formula & symmetry & method & result \\
\hline
LiBePdBr5 & Pm & hybrid DFT (HSE06) & theoretical least direct gap 2.45 eV \\
AcCuCdSe$_3$ & Cmcm, No. 63 & hybrid DFT (HSE06) & theoretical least direct gap 1.77 eV \\
Li6InSb & P4/mmm & DFT (r2SCAN) & density 3.21 g/cm³; energy above competing phases 31 meV/atom; cohesive energy 2.29 eV/atom; states at Fermi level 0.24 per eV per atom \\
ε-Ti2N & P42/mnm & r2SCAN+rVV10 & share of sunlight that a flat surface absorbs 47 %; plasmonic quality −ε1/ε2 at 633 nm 0.00; reflectance at 633 nm 49 % \\
K2LuScS4 & R-3m & hybrid DFT (HSE06) & net moment 0.00 μB/atom \\
AgAlH$_4$ & I$\bar{4}$, No. 82 & DFT (r2SCAN) & energy of formation 0.11 eV/atom \\
Zn$_2$GeS$_4$ & I$\bar{4}$, No. 82 & an independent-particle absorption spectrum (r2SCAN, shifted to HSE06's gap) & birefringence at 589 nm 0.031; refractive index at 589 nm 2.49; theoretical height of the onset of absorption above the band gap 0.05 eV \\
V$_3$OsSi$_4$ & R3, No. 146 & DFT (r2SCAN) & energy of formation -0.47 eV/atom \\
CaHgO$_2$ & R$\bar{3}$m, No. 166 & DFT (r2SCAN) & hole mass in the heaviest direction 2.39 mₑ; density-of-states mass of the holes 2.79 mₑ; holes' distance to the next band at their edge 0.00 eV; holes' least distance to the next band, among the states near their edge 0.00 eV; ratio of the heavier carrier's mean mass to the lighter one's 2.35; mean mass of the heavier carrier 1.54 mₑ \\
Y$_3$Pd$_{20}$Si$_6$ & Fm$\bar{3}$m, No. 225 & DFT (r2SCAN) & highest vibration at Γ, without the longitudinal shift 374 cm⁻¹; lowest optical vibration 51 cm⁻¹; frequency of Y in step with its own copies 133 cm⁻¹ \\
GaBH$_4$ & R3m, No. 160 & DFT (r2SCAN) & density 2.19 g/cm³; energy above competing phases 144 meV/atom; cohesive energy 2.97 eV/atom \\
NaBiF6 & Fm-3m & DFT (r2SCAN) & density 3.69 g/cm³; cohesive energy 3.41 eV/atom \\